* B-doped wurtzite AlN (16.7% of cations replaced), dopants in full columns along [0001], stress-free, Al40B8N48 cell: r2SCAN+rVV10 mean Born effective charge of Al (perpendicular to c) 2.54 e, mean Born effective charge of Al (along c) 2.73 e, mean Born effective charge of B (perpendicular to c) 2.30 e, mean Born effective charge of B (along c) 2.25 e, mean Born effective charge of N (perpendicular to c) -2.50 e, mean Born effective charge of N (along c) -2.65 e
* wurtzite Al0.75Sc0.25N with Ga on 8.33% of the cation sites, (0001) film at +2% biaxial strain, one quasi-random Al32Sc12Ga4N48 cell: r2SCAN+rVV10 mean Born effective charge of Al (perpendicular to c) 2.62 e, mean Born effective charge of Al (along c) 2.77 e, mean Born effective charge of Ga (perpendicular to c) 2.68 e, mean Born effective charge of Ga (along c) 2.81 e, mean Born effective charge of Sc (perpendicular to c) 2.97 e, mean Born effective charge of Sc (along c) 3.33 e
* wurtzite-structure AlN with an overall cation-site In fraction of 16.7% and the dopants filling adjacent cation layers along c in turn, stress-free, Al40In8N48 cell: r2SCAN+rVV10 mean Born effective charge of Al (perpendicular to c) 2.54 e, mean Born effective charge of Al (along c) 2.78 e, mean Born effective charge of In (perpendicular to c) 2.68 e, mean Born effective charge of In (along c) 2.47 e, mean Born effective charge of N (perpendicular to c) -2.57 e, mean Born effective charge of N (along c) -2.73 e
* AlN (wurtzite), Mg content 16.7% and Ta content 8.33% of cation sites, stress-free, one quasi-random Al36Mg8Ta4N48 cell: r2SCAN+rVV10 mean Born effective charge of Al (perpendicular to c) 2.59 e, mean Born effective charge of Al (along c) 2.72 e, mean Born effective charge of Mg (perpendicular to c) 1.82 e, mean Born effective charge of Mg (along c) 2.03 e, mean Born effective charge of Ta (perpendicular to c) 3.66 e, mean Born effective charge of Ta (along c) 4.24 e
* wurtzite Al0.83Sc0.17N with 2.08% La on the cation sublattice, stress-free, one quasi-random Al39Sc8LaN48 cell: r2SCAN+rVV10 mean Born effective charge of Al (perpendicular to c) 2.59 e, mean Born effective charge of Al (along c) 2.73 e, mean Born effective charge of La (perpendicular to c) 3.79 e, mean Born effective charge of La (along c) 3.86 e, mean Born effective charge of Sc (perpendicular to c) 3.00 e, mean Born effective charge of Sc (along c) 3.18 e
* w-AlN with 12.5% of the cation sites occupied by Mg and 12.5% by Hf (dopants in every other c-plane only), stress-free, Al36Mg6Hf6N48 cell: r2SCAN+rVV10 mean Born effective charge of Al (perpendicular to c) 2.58 e, mean Born effective charge of Al (along c) 2.71 e, mean Born effective charge of Mg (perpendicular to c) 1.86 e, mean Born effective charge of Mg (along c) 1.93 e, mean Born effective charge of Hf (perpendicular to c) 3.58 e, mean Born effective charge of Hf (along c) 3.93 e
* Al0.75Sc0.25N (wurtzite), Ca content 4.17% and Hf content 4.17% of cation sites, stress-free, one quasi-random Al32Sc12Hf2Ca2N48 cell: r2SCAN+rVV10 mean Born effective charge of Al (perpendicular to c) 2.63 e, mean Born effective charge of Al (along c) 2.75 e, mean Born effective charge of Hf (perpendicular to c) 3.61 e, mean Born effective charge of Hf (along c) 4.10 e, mean Born effective charge of Sc (perpendicular to c) 3.01 e, mean Born effective charge of Sc (along c) 3.28 e
* wurtzite Al0.75Sc0.25N with 4.17% Lu on the cation sublattice, stress-free, one quasi-random Al34Sc12Lu2N48 cell: r2SCAN+rVV10 mean Born effective charge of Al (perpendicular to c) 2.62 e, mean Born effective charge of Al (along c) 2.72 e, mean Born effective charge of Sc (perpendicular to c) 3.00 e, mean Born effective charge of Sc (along c) 3.27 e, mean Born effective charge of Lu (perpendicular to c) 2.91 e, mean Born effective charge of Lu (along c) 3.13 e
* AlN (wurtzite), Mg content 8.33% and Si content 8.33% of cation sites, (0001) film at -1% biaxial strain, one quasi-random Al40Mg4Si4N48 cell: r2SCAN+rVV10 mean Born effective charge of Al (perpendicular to c) 2.54 e, mean Born effective charge of Al (along c) 2.68 e, mean Born effective charge of Mg (perpendicular to c) 1.81 e, mean Born effective charge of Mg (along c) 1.94 e, mean Born effective charge of Si (perpendicular to c) 3.09 e, mean Born effective charge of Si (along c) 3.22 e
* wurtzite Al0.75Sc0.25N with 16.7% La on the cation sublattice, (0001) film at +3% biaxial strain, one quasi-random Al28Sc12La8N48 cell: r2SCAN+rVV10 mean Born effective charge of Al (perpendicular to c) 2.67 e, mean Born effective charge of Al (along c) 2.77 e, mean Born effective charge of La (perpendicular to c) 3.87 e, mean Born effective charge of La (along c) 3.87 e, mean Born effective charge of Sc (perpendicular to c) 3.04 e, mean Born effective charge of Sc (along c) 3.43 e
* polar orthorhombic (Pca21) Hf0.5Zr0.5O2 with Al on 6.25% of the cation sites and compensating vacancies on 1.56% of the O sites, (001) film at -3% biaxial strain, one quasi-random Hf15Zr15Al2O63 cell: r2SCAN+rVV10 mean Born effective charge of Al 3.38 e, mean Born effective charge of Hf 5.20 e, mean Born effective charge of Zr 5.30 e, mean Born effective charge of O -2.61 e
* monoclinic (P21/c) HfO2 with Al on 6.25% of the cation sites and compensating vacancies on 1.56% of the O sites, clamped to the polar phase's (111) plane at +2% biaxial strain, in its own lowest orientation, one quasi-random Hf30Al2O63 cell: r2SCAN+rVV10 mean Born effective charge of Al 3.37 e, mean Born effective charge of Hf 5.11 e, mean Born effective charge of O -2.54 e